Computed values

| Formula | Symmetry | System | Functional | Remark | Result |
|---|---|---|---|---|---|
| Zr2Ti2Fe2As3 | P1, triclinic | - | r2SCAN+rVV10 | doubtful: it includes the strain energy of another functional's geometry | ΔE relative to the Amm2 configuration 23.08 meV/atom |
| Pd3Cd | Pm-3m | - | DFT (PBEsol) | doubtful | average Fermi velocity 3.351 10⁵ m/s |
| SrLuAgSSe2 | Cmcm, orthorhombic | fixed SrScAgSSe2 cell | DFT (PBEsol) | - | computed smallest valence-to-conduction band gap at the same k-point 1.667 eV |
| NiAuPd3Al | P-6m2 | - | optPBE-vdW | - | ΔHf -0.26 eV per atom |
| CrB-type YGe | Cmcm | - | HISS | - | DOS within ~0.2 eV of EF 0.373 states/eV per atom; average Fermi velocity 5.963 10⁵ m/s; shear modulus (VRH average) 64.59 GPa; Young's modulus (Voigt–Reuss–Hill average) 155.5 GPa; Hill-averaged Poisson ratio 0.204; longitudinal sound velocity vl (polycrystalline) 5.399 km s⁻¹ |
| YbPd2Pt | P4/mmm | -0.8% biaxial strain in the (001) plane | DFT (PBEsol) | - | cell volume per atom 15.7 Å^3/atom |
| C20H18 | C2, monoclinic | - | HSE06+D3 | - | computed smallest valence-to-conduction band gap at the same k-point 4.154 eV |
| Rb2AgLuF6 | Fm-3m, cubic | - | r2SCAN meta-GGA | doubtful | reciprocal of the direction-averaged inverse hole effective mass 2.280 m₀ |
| Zr2NbVO8F2 | Cm, monoclinic | - | HSE12s | - | computed band gap 4.88 eV |
| C6Br4O6Ru2 | C2/m | +3.6% shear strain between [100] and [010] | r2SCAN0+SOC | - | computed smallest valence-to-conduction band gap at the same k-point 4.495 eV |
| Cd5S2SeTe2 | R-3m, rhombohedral | - | PET-MAD-S 1.6 (machine-learned potential) | - | cell volume per atom 23.7 Å^3/atom |
| Ti4Ru6Bi2SbAs | Cm, monoclinic | - | DFT (PBEsol) | - | computed band gap 0.21 eV |